Crystal	System	Functional	Remark	Result
a-SiO₂ (4.1 OH/nm²)	reaction O-[C3H9Si]* + HfCp2Me2 → O-Hf(C5H5)2Me* + [C3H9Si]Me (HfCp2Me2 = bis(cyclopentadienyl)dimethylhafnium) at a full inhibitor layer of (dimethylamino)trimethylsilane (bound by SiMe3(NMe2) + H* → SiC3H9* + C2H7N; 2.8 per nm²), at a gas pressure of 10 Pa, in a 1.45 nm² simulation cell	transition-state theory on optB88-vdW//r²SCAN+rVV10	not checked against measurements; a higher saddle may lie on the way; from a constrained structure, not a true saddle; one patch of a glass that a learned potential made; the slab has a lower form; with estimated vibrations	lg(r_net / s⁻¹) per site, competing pathways excluded, T = 150 °C -28.9; lg(r_net / s⁻¹) per site, competing pathways excluded, T = 250 °C -23.8; lg(r_net / s⁻¹) per site, competing pathways excluded, T = 350 °C -20.2
an O vacancy near the interface of HfO2/SiO2 on Si(001)	0.3 Å into the Si from interface 1, the upper (001) face of Si against SiO2, total charge 0, reaction: Si-Si + H2 → Si-H + H-Si	DFT-HSE06	one path at one site in one model; not checked against measurements	forward reaction barrier 2.39 eV; E_a,rev 1.56 eV; energy of reaction (final minus initial state) 0.83 eV
gaseous GeCl3(OSiMe3)	name: trichloro(trimethylsiloxy)germane	ωB97M-V//ωB97X-D3(BJ)	not checked against measurements	ionisation energy (vertical) 10.49 eV; ionization energy (adiabatic) 9.46 eV; VEA 0.09 eV; EA_ad 1.67 eV; negative-ion vertical detachment energy 3.49 eV
amorphous HfO2 with 6.7 OH per nm²	F atom (in C2F3O2; bonded to C; one of 3 alike) of reacted CF3COOH (split into C2F3O2 (on Hf) and H (on O)), coverage 0.84 per nm²	PBEsol ΔSCF on r²SCAN+rVV10 geometries	not checked against measurements; one small patch, and a learned potential made the glass; other products may be lower	F 1s core-electron binding energy shift (ΔCEBE) relative to F bound to C in an isolated CF₃COOH molecule -1.46 eV
underdense amorphous InGaZnO₄ of density 4.75 g/cm³	In atom (neighbours O at 2.07, 2.07, 2.12, 2.20 and 2.26 Å; nearest metal Zn at 2.78 Å; 2.59 Å from the defect) at an O vacancy (charge +1; the missing O was bonded to 2 In, 1 Ga and 1 Zn; nearest metals Ga at 2.1 Å, In at 2.1 Å, Zn at 2.6 Å, In at 2.6 Å and Zn at 3.5 Å)	DFT-r2SCAN	not checked against measurements; a learned potential made the glass; this method's Ga and In couplings were 30 to 70% too small in two measured radicals; the isotropic part lacks core polarization; this form is never the stable one in HSE06	a_iso(¹¹⁵In) 103 MHz; principal value of A(¹¹⁵In) with the smallest magnitude 101 MHz; middle eigenvalue of the In-115 hyperfine matrix (ordered by magnitude) 101 MHz; largest-magnitude eigenvalue of the In-115 hyperfine matrix 105 MHz
Al self-diffusion along the Σ5 (001) twist grain boundary in fcc Al	-	DFT-r2SCAN	this method missed its lab check	E_vf of Al 0.49 eV; formation energy of the Al self-interstitial atom (SIA) 1.19 eV
PFO* → PF* + O* on Rh(111)	-	optB88-vdW//rev-vdW-DF2	the same calculation in rev-vdW-DF2 missed its lab check	barrier height from the adsorbed reactant to the transition state 1.35 eV
clean Cu(111) surface	reaction AlEt3 → AlEt2* + Et* (AlEt3 = triethylaluminium), slab cell with a surface area of 0.88 nm²	r²SCAN+rVV10	crowded by its periodic images	QTAIM charge of the reacting Al atom at the transition state 2.07 e; QTAIM charge of the reacting C atom at the transition state -0.30 e
the reaction RuH2(PF3)3* → RuH(PF3)3* + H* on Al-terminated RuAl(100)	-	rev-vdW-DF2	this method missed its lab check	barrier height from the adsorbed reactant to the transition state 0.17 eV
amorphous Al2O3 with 7.2 OH per nm²	reaction O-H* + MoO2Cl2 → O-MoO2Cl* + HCl at a full inhibitor layer of pyrrole (bound by pyrrole + OH* → C4H4N* + H2O; 2.7 per nm²), less one molecule per cell,, 1.11 nm² cell, gas at 10 Pa	transition-state theory on r²SCAN+rVV10	not checked against measurements; no saddle was found; one patch of a glass that a learned potential made; the products lie above the transition state; the slab has a lower form; with estimated vibrations	log10 of the reaction probability per surface collision at 400 °C -1.0
diamond (C)	antimony substitutional, q = +1, defect density 1×10²⁰ cm⁻³, without phonon-carrier scattering	PBEsol (partly with r²SCAN force constants) + T-matrix and Boltzmann transport	the same calculation in r2SCAN missed its lab check on dopants that give free carriers; from a small supercell, whose images affect the defect strongly	mean phonon relaxation rate due to defect scattering at 4 THz 9.9 ns⁻¹; mean phonon relaxation rate due to defect scattering at 6 THz 690 ns⁻¹; mean phonon relaxation rate due to defect scattering at 8 THz 220 ns⁻¹; mean phonon relaxation rate due to defect scattering at 12 THz 72 ns⁻¹; mean phonon relaxation rate due to defect scattering at 16 THz 120 ns⁻¹; mean phonon relaxation rate due to defect scattering at 24 THz 100 ns⁻¹
CH₃C* + O* → CH₂C* + OH* on Ru(10-15)	-	r²SCAN+rVV10//rev-vdW-DF2	the same calculation in rev-vdW-DF2 missed its lab check	activation barrier with respect to the separately adsorbed reactants 1.20 eV
reaction of adsorbed N(CH₃)₂ with adsorbed H₂O to form adsorbed HN(CH₃)₂ and OH on Mo(321)	-	RPBE//rev-vdW-DF2	-	activation barrier with respect to the separately adsorbed reactants 0.68 eV
wurtzite AlN with In on 16.7% of the cation sites and Gd on 16.7% of the cation sites	stress-free, one quasi-random Al32In8Gd8N48 cell, single domain	DFT-HSE06	not checked against measurements	C11 283 GPa; C12 128 GPa; C13 111 GPa; C33 280 GPa; C44 81 GPa
otherwise hydrogen-covered (110) surface of silicon	reaction SiCl3* + H* → SiCl2* + HCl(g) (elimination from an adsorbed fragment; the group's Cl leaves with the other site's H, and its Si atom bonds to that site) at two bonded surface atoms (Ge-SiCl3 and Ge-H), lateral cell size 1.25 nm²	transition-state theory on RPBE//r²SCAN+rVV10	not checked against measurements; the saddle may be that of another motion	log₁₀ k at 400 °C (barrier crossing, k in s⁻¹) -2.1; log₁₀ k at 600 °C (barrier crossing, k in s⁻¹) 1.7; log₁₀ k at 800 °C (barrier crossing, k in s⁻¹) 4.1; log₁₀ k at 1000 °C (barrier crossing, k in s⁻¹) 5.7
Ti(CH3NCH2)(N(CH3)2) adsorbed on Si-terminated C54-TiSi2(111)	-	rev-vdW-DF2	-	Bader charge on the adsorbate (net) -0.63 e; Δφ on adsorption at 1.36 nm² per adsorbate -1.02 eV; highest-frequency harmonic mode of the adsorbate 3007 1/cm